Relaxed structures from a DFT study of P on S's site at the Zn core of the 30° Shockley partial in ZnS (F-43m)

They can include metastable forms and reference structures, such as a clean host or a free molecule. Learned potentials proposed many of the starting structures, and made any amorphous part.

The defect in the perfect supercell (PS287Zn288, charge +1), relaxed in r2SCAN:
576
Lattice="19.8046 -18.672 0 19.8046 18.672 0 0 0 15.2456" pbc="T T T"
S 19.816 -16.32 0.013
Zn 22.02 -15.544 0.009
S 15.409 -13.197 0.012
S 22.012 -13.214 0.002
Zn 17.612 -12.426 0.009
S 11.002 -10.104 0.008
S 17.609 -10.098 0.003
Zn 13.204 -9.326 0.006
S 13.203 -6.996 0.004
Zn 8.802 -6.222 0.008
Zn 15.405 -6.22 -0.001
S 8.8 -3.889 0.006
Zn 4.417 -3.108 0.015
Zn 11.004 -3.113 0.002
S 4.401 -0.776 0.009
S 11.002 -0.781 0
S 37.437 -0.749 0.041
Zn 0.035 0.027 0.027
Zn 6.606 0.002 0.004
S 6.601 2.335 0.001
S 33.007 2.402 0.03
Zn 35.22 3.152 0.022
S 28.608 5.454 0.002
Zn 24.204 6.226 -0.001
Zn 30.806 6.239 0.008
S 24.204 8.561 0.006
Zn 19.801 9.33 0.005
Zn 26.405 9.339 0.007
S 19.794 11.672 0.008
S 26.404 11.672 0.011
Zn 15.394 12.428 0.015
Zn 22.003 12.44 0.013
S 22.016 14.779 0.031
Zn 33.031 0.1 0.072
Zn 17.665 15.606 0.087
S 35.298 -3.888 0.155
Zn 30.649 -2.938 0.336
Zn 18.714 -15.543 1.919
S 18.708 -13.215 1.912
S 25.308 -13.222 1.903
Zn 14.305 -12.427 1.919
Zn 20.911 -12.438 1.908
S 14.305 -10.099 1.913
S 20.909 -10.107 1.903
S 27.508 -10.113 1.894
Zn 9.901 -9.329 1.914
Zn 16.506 -9.325 1.909
Zn 23.11 -9.331 1.899
S 9.901 -6.997 1.914
S 16.506 -6.995 1.905
S 23.114 -6.997 1.892
S 29.712 -7.009 1.89
Zn 31.913 -6.276 1.868
Zn 12.103 -6.221 1.91
Zn 18.707 -6.22 1.899
Zn 25.314 -6.228 1.885
S 5.503 -3.889 1.921
S 12.103 -3.888 1.908
S 18.707 -3.888 1.896
S 25.309 -3.89 1.878
S 31.959 -3.911 1.895
Zn 7.707 -3.11 1.913
Zn 14.305 -3.114 1.903
Zn 20.904 -3.108 1.888
Zn 27.491 -3.111 1.879
S 1.114 -0.771 1.928
S 7.701 -0.777 1.91
S 14.305 -0.781 1.901
S 20.906 -0.775 1.892
S 27.515 -0.776 1.881
S 34.117 -0.757 1.945
Zn 3.317 0.01 1.919
Zn 9.904 -0.001 1.905
Zn 16.506 -0.007 1.898
Zn 23.102 0.005 1.889
Zn 29.694 0.047 1.911
Zn 36.323 0.028 1.946
S 3.306 2.34 1.913
S 9.902 2.333 1.902
S 16.508 2.326 1.897
S 23.106 2.338 1.896
S 29.706 2.361 1.906
S 36.313 2.352 1.922
Zn 5.509 3.117 1.908
Zn 12.104 3.105 1.898
Zn 18.705 3.111 1.897
Zn 25.302 3.119 1.897
Zn 31.901 3.154 1.94
S 12.103 5.441 1.895
S 18.705 5.447 1.898
S 25.306 5.451 1.905
S 31.905 5.475 1.922
Zn 7.705 6.223 1.899
Zn 14.306 6.207 1.895
Zn 20.904 6.224 1.903
Zn 27.504 6.233 1.907
S 14.31 8.543 1.892
S 20.902 8.561 1.909
S 27.505 8.564 1.912
Zn 9.905 9.319 1.891
Zn 16.506 9.327 1.907
Zn 23.105 9.335 1.913
S 16.509 11.668 1.916
S 23.101 11.671 1.919
Zn 18.71 12.441 1.926
Zn 25.305 12.449 1.916
Zn 20.937 15.569 1.943
Zn 34.155 -3.082 2.019
S 18.741 14.781 1.962
S 19.807 -16.332 3.823
Zn 22.01 -15.553 3.818
S 15.403 -13.216 3.821
S 22.006 -13.222 3.813
Zn 17.605 -12.438 3.818
Zn 24.208 -12.446 3.809
S 11.001 -10.101 3.822
S 17.605 -10.108 3.813
S 24.206 -10.112 3.804
Zn 13.203 -9.326 3.82
Zn 19.805 -9.332 3.809
Zn 26.406 -9.339 3.8
S 13.204 -6.996 3.816
S 19.806 -7 3.804
S 26.406 -7.002 3.794
Zn 8.801 -6.221 3.819
Zn 15.405 -6.221 3.812
Zn 22.005 -6.223 3.797
Zn 28.602 -6.23 3.793
S 8.802 -3.888 3.819
S 15.407 -3.889 3.809
S 22.002 -3.889 3.793
S 28.609 -3.89 3.772
Zn 4.413 -3.109 3.829
Zn 11.005 -3.112 3.814
Zn 17.608 -3.115 3.804
Zn 24.194 -3.108 3.784
Zn 30.804 -3.11 3.795
S 4.405 -0.776 3.824
S 11.002 -0.779 3.811
S 17.609 -0.782 3.802
S 24.206 -0.776 3.791
S 30.807 -0.776 3.791
S 37.416 -0.775 3.838
Zn 0.009 0.011 3.83
Zn 6.608 0.003 3.817
Zn 13.205 -0.005 3.806
Zn 19.806 0.001 3.8
Zn 26.4 0.007 3.791
Zn 33.002 0.019 3.85
S 6.603 2.335 3.813
S 13.204 2.329 3.803
S 19.807 2.335 3.802
S 26.405 2.338 3.801
S 33.007 2.346 3.831
Zn 8.805 3.11 3.808
Zn 15.406 3.1 3.801
Zn 22.005 3.114 3.803
Zn 28.596 3.132 3.814
Zn 35.208 3.129 3.829
S 8.802 5.444 3.804
S 15.408 5.435 3.798
S 22.005 5.449 3.809
S 28.604 5.459 3.816
Zn 11.004 6.215 3.801
Zn 17.605 6.218 3.806
Zn 24.205 6.226 3.812
Zn 30.802 6.242 3.829
S 11.005 8.552 3.798
S 17.606 8.556 3.812
S 24.204 8.56 3.818
Zn 13.206 9.319 3.793
Zn 19.805 9.332 3.818
Zn 26.405 9.339 3.819
S 13.209 11.66 3.782
S 19.805 11.67 3.832
S 26.402 11.673 3.822
Zn 15.408 12.434 3.824
Zn 22.008 12.446 3.828
S 22.016 14.781 3.844
S 35.228 -3.898 3.893
Zn 17.622 15.565 3.855
Zn 18.704 -15.552 5.726
S 18.702 -13.223 5.723
S 25.304 -13.227 5.714
Zn 14.302 -12.438 5.728
Zn 20.904 -12.445 5.718
S 14.303 -10.109 5.724
S 20.902 -10.114 5.714
S 27.504 -10.119 5.705
Zn 9.899 -9.328 5.728
Zn 16.504 -9.331 5.72
Zn 23.101 -9.337 5.709
S 9.9 -6.997 5.725
S 16.506 -7 5.717
S 23.098 -7.004 5.704
S 29.702 -7.009 5.693
Zn 12.102 -6.221 5.721
Zn 18.707 -6.224 5.712
Zn 25.294 -6.229 5.697
Zn 31.9 -6.243 5.682
S 5.504 -3.891 5.733
S 12.103 -3.889 5.719
S 18.709 -3.891 5.71
S 25.286 -3.894 5.687
S 31.911 -3.903 5.66
Zn 7.707 -3.112 5.726
Zn 14.306 -3.115 5.714
Zn 20.907 -3.112 5.706
Zn 27.47 -3.108 5.668
S 1.1 -0.777 5.735
S 7.701 -0.779 5.723
S 14.305 -0.782 5.711
S 20.908 -0.778 5.705
S 27.501 -0.776 5.692
S 34.105 -0.779 5.745
Zn 3.305 0.003 5.727
Zn 9.904 -0.003 5.717
Zn 16.507 -0.01 5.707
Zn 23.105 0 5.703
Zn 29.692 0.018 5.695
Zn 36.303 0.012 5.731
S 3.299 2.334 5.723
S 9.902 2.33 5.713
S 16.51 2.323 5.703
S 23.106 2.334 5.708
S 29.703 2.345 5.711
S 36.306 2.339 5.731
Zn 5.503 3.112 5.718
Zn 12.104 3.102 5.709
Zn 18.705 3.11 5.708
Zn 25.303 3.114 5.711
Zn 31.903 3.124 5.736
S 12.103 5.437 5.706
S 18.705 5.447 5.712
S 25.305 5.447 5.717
S 31.906 5.453 5.729
Zn 7.701 6.218 5.71
Zn 14.305 6.205 5.701
Zn 20.905 6.222 5.716
Zn 27.502 6.232 5.723
S 14.307 8.541 5.694
S 20.903 8.559 5.725
S 27.504 8.563 5.725
Zn 9.899 9.324 5.702
Zn 16.503 9.325 5.717
Zn 23.105 9.333 5.725
S 16.502 11.665 5.734
S 23.101 11.669 5.735
Zn 18.701 12.442 5.735
Zn 25.305 12.447 5.73
Zn 20.906 15.564 5.74
Zn 34.102 -3.111 5.778
S 18.702 14.78 5.765
Zn 30.719 -3.097 7.486
Zn 19.806 -18.664 7.634
S 19.8 -16.337 7.633
Zn 22.004 -15.557 7.627
S 15.402 -13.224 7.632
S 22 -13.227 7.624
Zn 24.201 -12.451 7.619
Zn 17.603 -12.442 7.628
S 11.001 -10.108 7.631
S 17.604 -10.112 7.625
S 24.197 -10.119 7.614
Zn 13.202 -9.33 7.628
Zn 19.804 -9.334 7.621
Zn 26.396 -9.345 7.609
S 13.203 -6.999 7.626
S 19.806 -7.002 7.618
S 26.389 -7.011 7.601
Zn 8.801 -6.222 7.631
Zn 15.405 -6.223 7.622
Zn 22.006 -6.224 7.614
Zn 28.583 -6.236 7.592
S 8.801 -3.89 7.631
S 15.406 -3.891 7.62
S 22.009 -3.89 7.612
S 28.551 -3.9 7.567
Zn 4.407 -3.112 7.636
Zn 11.004 -3.115 7.625
Zn 17.607 -3.115 7.616
Zn 24.208 -3.114 7.609
S 4.396 -0.78 7.634
S 11.002 -0.782 7.622
S 17.608 -0.782 7.614
S 24.207 -0.78 7.608
S 30.791 -0.771 7.592
S 37.403 -0.773 7.64
Zn 6.602 -0.002 7.628
Zn 13.204 -0.01 7.617
Zn 19.806 -0.001 7.611
Zn 26.403 0 7.606
Zn 32.992 0.002 7.643
S 6.598 2.33 7.623
S 13.204 2.323 7.613
S 19.806 2.333 7.614
S 26.407 2.333 7.615
S 33.005 2.332 7.639
Zn 8.801 3.104 7.619
Zn 15.408 3.089 7.607
Zn 22.005 3.11 7.615
Zn 28.601 3.121 7.62
Zn 35.202 3.12 7.635
S 8.798 5.437 7.615
S 15.413 5.421 7.597
S 22.005 5.445 7.62
S 28.605 5.451 7.626
Zn 11 6.206 7.612
Zn 17.603 6.221 7.618
Zn 24.204 6.223 7.623
Zn 30.804 6.233 7.633
S 10.998 8.542 7.605
S 17.599 8.562 7.628
S 24.204 8.557 7.63
Zn 13.2 9.302 7.597
Zn 19.801 9.331 7.629
Zn 26.405 9.337 7.631
S 13.2 11.638 7.574
S 19.791 11.672 7.649
S 26.404 11.67 7.634
Zn 15.385 12.433 7.63
Zn 22.001 12.438 7.64
S 22.005 14.776 7.64
Zn 17.571 15.578 7.638
S 35.187 -3.897 7.701
S 31.785 -3.945 9.332
Zn 18.699 -15.552 9.533
S 18.701 -13.224 9.534
S 25.296 -13.233 9.524
Zn 14.302 -12.437 9.536
Zn 20.904 -12.444 9.529
S 14.304 -10.108 9.534
S 20.904 -10.113 9.527
S 27.49 -10.13 9.514
Zn 9.901 -9.331 9.536
Zn 16.505 -9.33 9.53
Zn 23.105 -9.335 9.522
S 9.901 -6.999 9.536
S 16.506 -6.999 9.528
S 23.109 -7.001 9.52
S 29.67 -7.032 9.494
Zn 31.867 -6.28 9.46
Zn 12.103 -6.222 9.532
Zn 18.707 -6.222 9.524
Zn 25.308 -6.226 9.516
S 5.497 -3.893 9.542
S 12.103 -3.891 9.53
S 18.709 -3.89 9.522
S 25.316 -3.891 9.515
Zn 7.702 -3.115 9.536
Zn 14.305 -3.115 9.525
Zn 20.908 -3.112 9.518
Zn 27.517 -3.115 9.511
Zn 33.929 -3.136 9.508
S 1.089 -0.781 9.546
S 7.697 -0.783 9.533
S 14.305 -0.783 9.523
S 20.907 -0.778 9.517
S 27.507 -0.78 9.511
Zn 3.302 0 9.537
Zn 9.901 -0.009 9.527
Zn 16.506 -0.009 9.519
Zn 23.105 0 9.514
Zn 29.698 0.011 9.505
Zn 36.275 0.003 9.515
S 3.294 2.33 9.533
S 9.897 2.323 9.524
S 16.506 2.325 9.518
S 23.107 2.334 9.52
S 29.707 2.341 9.523
S 36.301 2.329 9.543
Zn 5.499 3.107 9.528
Zn 12.101 3.09 9.519
Zn 18.703 3.109 9.519
Zn 25.304 3.114 9.52
Zn 31.903 3.125 9.539
S 12.1 5.423 9.515
S 18.703 5.445 9.523
S 25.306 5.447 9.528
S 31.907 5.454 9.537
Zn 7.693 6.209 9.519
Zn 14.31 6.169 9.501
Zn 20.904 6.219 9.526
Zn 27.504 6.228 9.532
S 14.315 8.497 9.481
S 20.903 8.556 9.533
S 27.505 8.56 9.536
Zn 9.885 9.306 9.508
Zn 16.489 9.334 9.532
Zn 23.105 9.331 9.536
S 23.102 11.667 9.543
Zn 25.306 12.445 9.539
S 18.684 14.771 9.549
Zn 20.925 15.558 9.534
S 34.087 -0.806 9.556
S 16.467 11.691 9.564
Zn 18.684 12.411 9.561
Zn 30.88 -3.128 11.319
S 13.131 11.464 11.32
Zn 19.831 -18.628 11.449
S 19.807 -16.315 11.444
Zn 22.017 -15.547 11.439
S 15.405 -13.214 11.442
S 22.007 -13.218 11.436
Zn 17.607 -12.435 11.439
Zn 24.209 -12.443 11.431
S 11.002 -10.107 11.441
S 17.606 -10.105 11.436
S 24.209 -10.109 11.428
Zn 13.203 -9.328 11.439
Zn 19.808 -9.329 11.432
Zn 26.41 -9.335 11.422
S 13.204 -6.998 11.438
S 19.81 -6.997 11.43
S 26.421 -6.998 11.42
Zn 8.802 -6.224 11.441
Zn 15.405 -6.221 11.433
Zn 22.009 -6.221 11.425
Zn 28.623 -6.223 11.415
S 8.8 -3.891 11.441
S 15.406 -3.889 11.431
S 22.013 -3.887 11.423
S 28.661 -3.884 11.408
Zn 4.403 -3.114 11.446
Zn 11.003 -3.115 11.436
Zn 17.606 -3.113 11.426
Zn 24.211 -3.111 11.416
S 4.393 -0.782 11.443
S 11.001 -0.783 11.433
S 17.607 -0.781 11.425
S 24.208 -0.777 11.42
S 30.806 -0.781 11.403
Zn 6.599 -0.007 11.438
Zn 13.203 -0.01 11.429
Zn 19.805 0 11.422
Zn 26.401 0.007 11.41
Zn 32.986 0.016 11.442
S 6.591 2.325 11.435
S 13.203 2.323 11.426
S 19.805 2.335 11.425
S 26.409 2.338 11.427
S 33.01 2.345 11.446
Zn 8.794 3.091 11.431
Zn 15.405 3.093 11.424
Zn 22.004 3.112 11.425
Zn 28.605 3.121 11.428
Zn 35.207 3.132 11.445
S 8.781 5.421 11.426
S 15.405 5.427 11.421
S 22.005 5.447 11.432
S 28.607 5.451 11.437
Zn 10.983 6.17 11.422
Zn 17.599 6.218 11.427
Zn 24.204 6.223 11.434
Zn 30.805 6.236 11.44
S 10.963 8.496 11.413
S 17.596 8.559 11.433
S 24.205 8.558 11.441
Zn 13.18 9.167 11.388
Zn 19.802 9.319 11.439
Zn 26.406 9.337 11.441
S 26.404 11.67 11.445
Zn 15.253 12.336 11.447
Zn 22.009 12.441 11.449
S 37.391 -0.729 11.46
S 19.802 11.662 11.45
S 21.994 14.779 11.453
Zn 18.038 15.736 11.487
S 34.4 -4.047 11.658
P 32.456 -4.042 12.78
Zn 31.994 -6.284 13.239
S 18.714 -13.199 13.347
S 25.306 -13.223 13.337
Zn 14.305 -12.431 13.347
Zn 20.918 -12.43 13.342
S 14.305 -10.103 13.345
S 20.913 -10.1 13.338
S 27.514 -10.109 13.328
Zn 9.902 -9.329 13.347
Zn 16.507 -9.326 13.342
Zn 23.113 -9.327 13.333
S 9.901 -6.998 13.347
S 16.507 -6.996 13.339
S 23.118 -6.993 13.33
S 29.758 -6.991 13.31
Zn 12.103 -6.221 13.343
Zn 18.708 -6.22 13.335
Zn 25.317 -6.221 13.32
S 12.102 -3.889 13.342
S 18.709 -3.887 13.332
S 25.331 -3.884 13.32
Zn 7.703 -3.114 13.346
Zn 14.304 -3.114 13.337
Zn 20.907 -3.108 13.326
Zn 27.521 -3.093 13.276
S 7.698 -0.781 13.344
S 14.304 -0.782 13.335
S 20.907 -0.775 13.328
S 27.508 -0.769 13.322
Zn 3.309 0.006 13.35
Zn 9.902 -0.008 13.34
Zn 16.505 -0.007 13.331
Zn 23.104 0.004 13.324
Zn 29.693 0.013 13.285
S 3.3 2.337 13.346
S 9.899 2.325 13.337
S 16.506 2.326 13.331
S 23.107 2.337 13.331
S 29.712 2.34 13.336
Zn 5.505 3.116 13.341
Zn 12.102 3.093 13.334
Zn 18.703 3.111 13.33
Zn 25.303 3.117 13.331
Zn 31.905 3.136 13.345
S 12.1 5.427 13.33
S 18.703 5.447 13.332
S 25.306 5.449 13.34
S 31.908 5.462 13.348
Zn 7.703 6.225 13.333
Zn 14.306 6.187 13.332
Zn 20.903 6.22 13.337
Zn 27.505 6.231 13.341
S 14.302 8.52 13.324
S 20.903 8.557 13.345
S 27.506 8.562 13.347
Zn 9.913 9.335 13.32
Zn 16.49 9.328 13.336
Zn 23.105 9.332 13.346
S 16.469 11.68 13.331
Zn 18.685 12.407 13.343
Zn 18.728 -15.521 13.357
S 5.498 -3.891 13.35
S 1.097 -0.776 13.354
S 34.141 -0.621 13.4
Zn 36.359 0.077 13.408
S 36.328 2.387 13.358
S 23.102 11.669 13.353
Zn 25.307 12.447 13.351
S 18.71 14.767 13.406
Zn 20.946 15.562 13.381
Zn 34.06 -2.828 13.844
Zn 24.214 -12.439 15.244
S 24.214 -10.105 15.239
Zn 19.811 -9.325 15.244
Zn 26.414 -9.332 15.232
S 19.812 -6.994 15.24
S 26.43 -6.992 15.225
Zn 28.641 -6.259 15.214
Zn 22.011 -6.218 15.234
S 15.405 -3.888 15.242
S 22.014 -3.884 15.23
S 28.635 -3.896 15.196
Zn 17.605 -3.112 15.237
Zn 24.209 -3.105 15.217
S 17.607 -0.78 15.236
S 24.209 -0.773 15.229
S 30.83 -0.718 15.223
Zn 13.204 -0.008 15.242
Zn 19.804 0.002 15.233
Zn 26.401 0.011 15.228
S 13.204 2.326 15.24
S 19.805 2.336 15.236
S 26.408 2.34 15.237
Zn 8.804 3.109 15.241
Zn 15.406 3.097 15.238
Zn 22.003 3.114 15.236
Zn 28.602 3.126 15.237
S 8.801 5.444 15.238
S 15.408 5.431 15.239
S 22.005 5.449 15.243
Zn 11.003 6.212 15.233
Zn 17.603 6.22 15.238
S 11.004 8.55 15.229
S 17.598 8.561 15.24
Zn 13.208 9.303 15.23
S 13.212 11.64 15.215
